Calculated properties

dielectric-dependent PBE0 gives the interface between Ta0.7Ca0.3O1.25N0.53 and 1L MoS2 (remark: a learned potential made the glass; this method failed its lab check) a calculated insulator bandgap E_g of 4.198 eV.